Simulation summary

[r2SCAN+rVV10] orthorhombic HgCd2Te2Se [Cmc21]: ionisation energy of a hydrogen-like donor = 4.5 meV, aB* of a hydrogen-like donor = 120.5 Å, static relative permittivity εr screening a point charge = 13.2
[r2SCAN+rVV10] trigonal Mg2ZnAs2 [P3m1]: ionisation energy of a hydrogen-like donor = 5.8 meV, aB* of a hydrogen-like donor = 49.8 Å, static relative permittivity εr screening a point charge = 24.7